r²SCAN+rVV10 run on Hf2SnS6 (C2/m), sheet, 2 layers finished: mean electron mass = 0.45 m_e
PBE run on HfZrN (Pmn2_1, no. 31), O_N, substitution level 1/8 (remark: doubtful: it includes the strain energy of another functional's geometry) finished: substitution energy = -1.59 eV
PBE run on PtPdGeSi (Pmn2_1, no. 31), (100)-oriented surface, 7.2 Å slab finished: mean distance to the nearest neighbour = 2.433 Å, distance between the film's outermost nuclei = 5.706 Å, shortest distance between two atoms = 2.385 Å
PBEsol run on LiCuS (P4_2/mmc, no. 131), (101)-oriented surface, 6.4 Å slab finished: mean distance to the nearest neighbour = 2.307 Å, distance between the film's outermost nuclei = 4.848 Å, shortest distance between two atoms = 2.244 Å
rVV10 run on MgHg3Zn2O6 (P3m1, no. 156), Mn_Zn (site 2 of 2), substitution level 1/6 (remark: doubtful: the moment doesn't fit the electron count, so bands are partly filled on this k-mesh) finished: net spin moment of the cell = 4 μB, largest spin moment on one atom = 2.786 μB
PBE run on HgZn2SeTe2 (Imm2, no. 44) finished: hole mass (harmonic mean over directions) = 0.090 m_e
PBEsol run on InBNSb (R3m, no. 160), (11-20)-oriented surface, 7.2 Å slab finished: density of states within about 0.2 eV of the Fermi level = 0.220 states/eV per atom
PBE run on TiAl (titanium monoaluminide) (P-6m2, no. 187), (11-20)-oriented surface, 5.7 Å slab finished: density of states within about 0.2 eV of the Fermi level = 0.656 states/eV per atom
LAK run on InAl4P3As2 (R3m, no. 160), (11-20)-oriented surface, 8.0 Å slab finished: ionization energy = 5.88 eV
r²SCAN run on La2SSe2 (P-6m2, no. 187), (11-20)-oriented surface, 7.0 Å slab (remark: doubtful: it includes the strain energy of another functional's geometry) finished: surface energy = 0.57 J/m2
PBE run on LaZn2InAs (P4/nmm, no. 129) finished: lattice constant a = 4.707 Å, lattice constant c = 10.11 Å, density = 6.809 g/cm³, mean distance to the nearest neighbour = 2.768 Å, shortest distance between two atoms = 2.586 Å
SCAN run on Ti3Hf2C2N3 (I4/mmm, no. 139), P_C, P doping level: 25% finished: density of states within about 0.4 eV of the Fermi level = 0.366 states/eV per atom